According to HSE06 hybrid DFT, a neutral Al-on-P antisite (site 2 of 5) in AlB6P5As2 (Cm) (42-atom cell, from the pure elements) (remark: doubtful: it includes the strain energy of another functional's geometry) has a formation enthalpy of 1.98 eV. According to DFT (PBEsol), neutral V_Ti (site 3 of 3) in hexagonal Ti6RuAlC4 (titanium ruthenium aluminum carbide) (#187) (48-site supercell, all Δμ = 0 relative to the elemental phases) has a formation enthalpy of 8.03 eV. At the vdW-DF3-opt1 level, neutral V_Zr (site 1 of 3) in rhombohedral Zr2S3 (zirconium sulfide) (#148) (40-atom host supercell, Zr-rich regime) (remark: doubtful: it includes the strain energy of another functional's geometry) shows a formation enthalpy of 2.43 eV. At the DFT (PBEsol) level, a neutral Y vacancy in MgYAu2 (P4/mmm) (32-atom cell, from the pure elements) shows a formation enthalpy of 2.10 eV. At the optB88-vdW level, neutral Li_i in monoclinic CuBi3O6 (copper bismuth oxide) (#10) (40-site supercell, all Δμ = 0 relative to the elemental phases) (remark: doubtful: it includes the strain energy of another functional's geometry) shows a formation enthalpy of -1.72 eV. According to rVV10, neutral S_Te (site 1 of 7) in trigonal S1 Te7 W4 (#156) (36-site supercell, all Δμ = 0 relative to the elemental phases) has a formation enthalpy of -1.26 eV. At the PET-MAD-S 1.6 (machine-learned potential) level, neutral V_Ge (site 1 of 7) in monoclinic Ge7 Si5 (#6) (24-atom host supercell, Ge-rich regime) shows a formation enthalpy of 3.24 eV. At the HSE06 hybrid DFT level, neutral V_Mo in rhombohedral Hf-Mo-Cr compound Hf2Mo3Cr (#166) (24-site supercell, all Δμ = 0 relative to the elemental phases) (remark: doubtful: it includes the strain energy of another functional's geometry) shows a formation enthalpy of 4.18 eV. At the DFT (PBEsol) level, neutral V_Pd (site 1 of 4) in triclinic Pt-Pd-Sn compound Pt2Pd8Sn (#2) (33-site supercell, all Δμ = 0 relative to the elemental phases) shows a formation enthalpy of 1.30 eV. At the r2SCAN meta-GGA level, a neutral Cu-on-Ta antisite in TaCuGaAl (Pmmm) (32-atom cell, from the pure elements) shows a formation enthalpy of 1.33 eV. According to HSE06 hybrid DFT, a neutral C vacancy (site 1 of 3) in Ti3Nb2Al2C3 (R3m) (40-atom cell, from the pure elements) (remark: doubtful: it includes the strain energy of another functional's geometry) has a formation enthalpy of 2.63 eV. At the DFT-LDA level, a neutral Cd vacancy (next to 4 Se) in Cd5Se4Te (I-4) (30-atom cell, from the pure elements) (remark: doubtful: it includes the strain energy of another functional's geometry) shows a formation enthalpy of 3.43 eV. At the HSE06 hybrid DFT level, neutral V_Cu in triclinic Cu2 S1 Se3 Si1 Zn1 (#1) (40-site supercell, all Δμ = 0 relative to the elemental phases) (remark: doubtful: it includes the strain energy of another functional's geometry) shows a formation enthalpy of 1.14 eV. At the DFT (PBEsol) level, neutral Ni_Mn in cubic Mn-Ni-Zn compound MnNi2Zn (#225) (32-site supercell, all Δμ = 0 relative to the elemental phases) shows a formation enthalpy of 0.08 eV. According to PET-OMAD-S (machine-learned potential), a neutral H interstitial in LuScCu2O2Se2 (P4mm) (32-atom cell, from the pure elements) has a formation enthalpy of 1.21 eV. At the DFT (PBEsol) level, neutral Te_Ni in rhombohedral Ni1 O2 Te1 (#166) (32-site supercell, all Δμ = 0 relative to the elemental phases) (remark: doubtful) shows a formation enthalpy of 0.34 eV. According to SevenNet-l3i5 (machine-learned potential), neutral Al_Mn in hexagonal Mn-Au-Al compound MnAu2Al (#194) (32-site supercell, all Δμ = 0 relative to the elemental phases) has a formation enthalpy of -0.28 eV. According to HSE06 hybrid DFT, neutral Cu_i in monoclinic InGaN2 (indium gallium nitride) (#9) (32-site supercell, all Δμ = 0 relative to the elemental phases) (remark: doubtful: it includes the strain energy of another functional's geometry) has a formation enthalpy of 4.20 eV. According to HSE06 hybrid DFT, neutral V_N (site 1 of 2) in orthorhombic Al4 N3 P1 (#36) (48-site supercell, all Δμ = 0 relative to the elemental phases) has a formation enthalpy of 4.13 eV. According to DFT (PBEsol), neutral V_Hg in orthorhombic Mg3HgS4 (magnesium mercury sulfide) (#65) (32-site supercell, all Δμ = 0 relative to the elemental phases) has a formation enthalpy of 1.74 eV. At the WC level, neutral V_Ga (site 1 of 4) in rhombohedral As2 Ga3 Sb1 (#146) (24-site supercell, all Δμ = 0 relative to the elemental phases) shows a formation enthalpy of 2.06 eV. According to HSE06 hybrid DFT, neutral Sn_In (site 1 of 4) in tetragonal In-Sn-Bi compound In9Sn2Bi (#123) (24-site supercell, all Δμ = 0 relative to the elemental phases) (remark: doubtful: it includes the strain energy of another functional's geometry) has a formation enthalpy of 0.18 eV. At the DFT (PBEsol) level, a neutral In-on-Te antisite in In2TeS (Pmn21) (32-atom cell, from the pure elements) (remark: doubtful) shows a formation enthalpy of 1.73 eV. At the r2SCAN meta-GGA level, neutral Sb_P in orthorhombic Ga1 In5 P4 Sb2 (#21) (24-site supercell, all Δμ = 0 relative to the elemental phases) shows a formation enthalpy of 0.46 eV. At the DFT (PBEsol) level, neutral V_Ti (next to 10 Al and 2 Ti) in orthorhombic Ti-Pt-Al compound Ti2PtAl3 (#74) (24-site supercell, all Δμ = 0 relative to the elemental phases) shows a formation enthalpy of 2.45 eV. At the optPBE-vdW level, a neutral H interstitial in Ti3ZnN (P63/mmc) (30-atom cell, from the pure elements) (remark: doubtful: it includes the strain energy of another functional's geometry) shows a formation enthalpy of -0.14 eV. According to PET-OMat-S (machine-learned potential), neutral Mn_Zr (site 1 of 2) in rhombohedral Zr2TiMnS6 (zirconium titanium manganese sulfide) (#146) (30-site supercell, all Δμ = 0 relative to the elemental phases) has a formation enthalpy of 2.48 eV. At the HSE06 hybrid DFT level, neutral V_S (site 4 of 4) in monoclinic Cd4 S4 Te1 Zn1 (#8) (30-site supercell, all Δμ = 0 relative to the elemental phases) (remark: doubtful: it includes the strain energy of another functional's geometry) shows a formation enthalpy of 3.34 eV. According to MS-B86bl, a neutral Rh-on-Pt antisite in RhPt3Al4 (R3) (32-atom cell, from the pure elements) (remark: doubtful: it includes the strain energy of another functional's geometry) has a formation enthalpy of 0.26 eV. According to vdW-DF2, neutral Bi_Sr (site 2 of 4) in tetragonal Sr10Bi4O3 (strontium bismuth oxide) (#139) (34-site supercell, all Δμ = 0 relative to the elemental phases) (remark: doubtful: it includes the strain energy of another functional's geometry) has a formation enthalpy of -0.47 eV. At the DFT-LDA level, neutral C_i in orthorhombic Y-Zn-Al compound Y4Zn3Al (#47) (32-site supercell, all Δμ = 0 relative to the elemental phases) (remark: doubtful: it includes the strain energy of another functional's geometry) shows a formation enthalpy of -0.24 eV. At the HSE06 hybrid DFT level, neutral V_Mg (site 2 of 5) in hexagonal Mg15Si (magnesium silicide) (#187) (48-atom host supercell, Si-rich regime) (remark: doubtful: it includes the strain energy of another functional's geometry) shows a formation enthalpy of 0.79 eV.